Computed values

Task: estimate the r²SCAN+rVV10 result for Ag(111) on CaWO4(001) (scheelite structure) (remark: this method failed a lab check: a work of adhesion's change between two substrates).
Answer: separation work 0.490 J/m^2, effective work of adhesion min(W_sep, 2γ_metal) 0.487 J/m^2 and wetting angle θ 127 degrees

Q: What does r²SCAN+rVV10 give for a CuZn (110) coating on N-terminated ε-Fe2N-type Ta2N (11−21)?
A: The separation work is 2.03 J/m^2, the effective work of adhesion min(W_sep, 2γ_metal) is 2.03 J/m^2, the wetting angle θ is 75.0 degrees and the interfacial distance is 1.49 Å.

Task: estimate the r²SCAN+rVV10 result for MoB2 (10-11) [R-3m] on a GaSb (110) [F-43m] substrate (remark: this method failed a lab check: work of separation).
Answer: ideal work of separation (W_sep) 2.11 J/m^2

Task: estimate the r²SCAN+rVV10 result for MnSb (10-11) [P63/mmc] on a PrOBr (001) [P4/nmm] substrate (remark: this method failed a lab check: work of separation).
Answer: ideal work of separation (W_sep) 0.384 J/m^2

Q: What does r²SCAN+rVV10 give for Li (111) [Im-3m] on a La (0001) [P63/mmc] substrate?
A: The ideal work of separation (W_sep) is 1.14 J/m^2, the minimum atom–atom distance between film and substrate is 3.20 Å and the CPD is -0.459 eV.

Task: estimate the r²SCAN+rVV10 result for V2AlC (0001) [P63/mmc] on an Ag2SO4 (001) [Fddd] substrate (remark: this method failed a lab check: work of separation).
Answer: ideal work of separation (W_sep) 2.55 J/m^2

Task: estimate the r²SCAN+rVV10 result for BiVO4 (010) [C2/c] on a Gd3NbO7 (010) [Cmcm] substrate.
Answer: ideal work of separation (W_sep) 1.20 J/m^2, minimum atom–atom distance between film and substrate 2.04 Å and interface dipole (ID) 0.231 eV

Task: estimate the r²SCAN+rVV10 result for V3Ge (100) [Pm-3n] on a TiC (100) [Fm-3m] substrate.
Answer: ideal work of separation (W_sep) 3.04 J/m^2, minimum atom–atom distance between film and substrate 1.98 Å and CPD -0.232 eV

Task: estimate the r²SCAN+rVV10 result for Ge2Sb2Te5 (0001) [P-3m1] on a Cu2ZnSiS4 (010) [Pmn21] substrate.
Answer: ideal work of separation (W_sep) 0.293 J/m^2, minimum atom–atom distance between film and substrate 3.50 Å and interface dipole (ID) -0.0641 eV

Task: estimate the r²SCAN+rVV10 result for TaSb2 (10-1) [C2/m] on a LiTl (110) [Pm-3m] substrate.
Answer: ideal work of separation (W_sep) 1.05 J/m^2, minimum atom–atom distance between film and substrate 2.66 Å and CPD 1.28 eV

Task: estimate the r²SCAN+rVV10 result for Hf (0001) [P63/mmc] on an Ag (111) [Fm-3m] substrate.
Answer: ideal work of separation (W_sep) 2.99 J/m^2, minimum atom–atom distance between film and substrate 2.71 Å and CPD 0.0341 eV

Task: estimate the r²SCAN+rVV10 result for RaF2 (111) [Fm-3m] on a Si (110) [Fd-3m] substrate, lattice match 3.
Answer: ideal work of separation (W_sep) 0.586 J/m^2, minimum atom–atom distance between film and substrate 1.67 Å and interface dipole (ID) -0.568 eV

Q: What does r²SCAN+rVV10 give for YPtSb (110) [F-43m] on a LiI (110) [Fm-3m] substrate, lattice match 2?
A: The ideal work of separation (W_sep) is 0.657 J/m^2, the minimum atom–atom distance between film and substrate is 2.63 Å and the interface dipole (ID) is 0.0959 eV.

Q: What does r²SCAN+rVV10 give for Fm-3m Th(111) on P21/c MoO2(010)?
A: The ideal work of separation (W_sep) is 3.11 J/m^2, the minimum atom–atom distance between film and substrate is 2.18 Å and the CPD is -2.50 eV.

Task: estimate the r²SCAN+rVV10 result for I4/mmm TiAl3(112) on R-3m Sb2Te2Se(0001) (remark: this method failed a lab check: work of separation).
Answer: ideal work of separation (W_sep) 0.755 J/m^2

Task: estimate the r²SCAN+rVV10 result for Bi2OS2 (001) [P4/nmm] on a HfSe2 (0001) [P-3m1] substrate.
Answer: ideal work of separation (W_sep) 0.297 J/m^2, minimum atom–atom distance between film and substrate 3.51 Å and interface dipole (ID) -7.7e-05 eV